Compound, Symmetry, System, Functional, Remark, Surface energy per unit area [J/m²]
Nb6PtGa, I4/mmm, "(100) surface, 11.9 Å film", SG4, doubtful: it includes the strain energy of another functional's geometry, 2.30
Cd4HgS4Se(010), Imm2, 6.3 Å slab, PBEsol+D3(BJ), doubtful: it includes the strain energy of another functional's geometry, 0.68
ScTaRuFe(110), F-43m, 6.6 Å slab, PET-OMat-S (machine-learned potential), -, 2.16
HfPdNiAl(10-10), P6_3mc, 10.8 Å slab, PET-OMat-S (machine-learned potential), -, 2.12